Calculated properties

r2SCAN on r2SCAN+rVV10 geometries gives a C atom (in a molecule with no bond to the surface; bonded to 3 H and N; one of 6 alike) of intact adsorbed SiH(NMe2)3 on α-cristobalite SiO2(101) with 4.9 single silanols per nm² (coverage 0.61 per nm²) a C Bader charge (ground state) of 0.42 e, a QTAIM charge of C in the presence of the core hole, including the hole's charge of -0.74 e, an adsorbate Bader electron gain in the core-hole state (overstates charge transfer) of 0.05 and a max–min spread in initial-state C 1s chemical shifts among like atoms of 0.30 eV.